isolated In atom on defective free-standing ML 1T-SnS2 (one V_S, upper S sublayer) by rev-vdW-DF2 on r2SCAN+rVV10 geometries (remark: the same calculation in r2SCAN+rVV10 missed its lab check) -> energy relative to an adatom on the pristine sheet (at its deepest site) -0.27 eV